First-principles data

Calculations on C on the shared Ge/Si sublattice at the interface of Ti$_{5}$Si$_{3}$(0001) with Si$_{0.5}$Ge$_{0.5}$(111) (1.88×10¹⁴ cm⁻²) with DFT (r2SCAN) (remark: another sort of site lies lower; the contact is strongly strained; a lone dopant may differ; an idealized interface; this method failed its lab check) yield an impurity segregation energy (interface minus bulk Si$_{0.5}$Ge$_{0.5}$) of -2.94 eV, an impurity segregation energy (interface minus bulk Ti$_{5}$Si$_{3}$) of -3.37 eV and a solute energy within Ti$_{5}$Si$_{3}$ referenced to that within Si$_{0.5}$Ge$_{0.5}$ of 0.43 eV.
With r2SCAN+rVV10, we obtain for DyH$_{2}$ (111) with a Ni$_{2}$B (101) overlayer a W$_{sep}$ of 3.20 J m⁻², a shortest film–substrate distance of 1.60 Å and a contact potential across the interface of 2.04 eV.
With r2SCAN+rVV10, we obtain for cubic HfO$_{2}$ (111) with a SiS$_{2}$ (100) overlayer a W$_{sep}$ of 0.17 J m⁻², a shortest film–substrate distance of 3.18 Å and an interface dipole (ID) of -0.17 eV.
Calculations on the a-Ti$_{0.7}$Al$_{0.3}$O$_{1.85}$/SiGe$_{3}$ insulator-semiconductor interface with dielectric-dependent PBE0 (remark: a learned potential made the glass; this method failed its lab check) yield a calculated forbidden gap width of the dielectric of 5.291 eV.
With DFT (r2SCAN), we obtain for Tl on an AlN (000-1) substrate an interfacial energy of 2.16 J m⁻².
With r2SCAN with HSE06 band edges, we obtain for MoSi2 on Si(001), with segregated Al (remark: this method failed its lab check) an electron barrier height of 0.59 eV and a hole barrier height of 0.52 eV.
Calculations on P42/mnm MgF2(100) on I4/mmm Ca4P2O(001) with r2SCAN+rVV10 yield a W$_{sep}$ of 0.92 J m⁻², a shortest film–substrate distance of 2.15 Å and an interface dipole (ID) of 1.55 eV.
Calculations on AlSb (100) on a CdSnAs$_{2}$ (100) substrate, coincidence cell 3 with r2SCAN+rVV10 (remark: not checked against measurements) yield an E$_{v}$(AlSb) - E$_{v}$(CdSnAs$_{2}$) of 0.21 eV and an E$_{c}$(AlSb) - E$_{c}$(CdSnAs$_{2}$) of 1.46 eV.